Calculated properties

With PET-OMat-S (machine-learned potential), we obtain for ordered Sn0.5Ge0.5Se2 (P2_1/c, No. 14) (-0.8% uniaxial deformation along [010]) a volume per atom of 28 Å^3/atom.